Computed values

At the r2SCAN level, S solute at the Σ9(221)[1-10] STGB in fcc Rh (substitutional solute on the Rh sublattice at the boundary plane, 0.87 nm²/solute) (remark: this method missed its lab check) shows an impurity segregation energy with respect to the substitutional position in bulk Rh (negative = attractive) of -1.33 eV.